crystal  case  theory  remark  result
hydroxylated β-Ga2O3(010) (5.8 terminal OH/nm², 5.8 bridging OH/nm²)  surface O atom (bonded to 3 Ga; 1.9 Å below the surface's top heavy atom; one of 4 alike)  r2SCAN+rVV10  -  shortest bond length O-Ga 1.83 Å; longest bond length O-Ga 1.97 Å
clean surface of InGaZnO4 in the amorphous phase  surface O atom (bonded to 2 Ga, and to Zr of the adsorbate; 0.2 Å below the adsorbate-free surface's top heavy atom) beside intact adsorbed ZrCp(NMe2)3, at a coverage of 0.86/nm²  r2SCAN+rVV10  one small patch, and a learned potential made the glass; at best metastable, as a reacted form is lower  shortest bond length O-Ga 1.83 Å; longest bond length O-Ga 2.12 Å; bond length O-Zr (to the adsorbate) 2.12 Å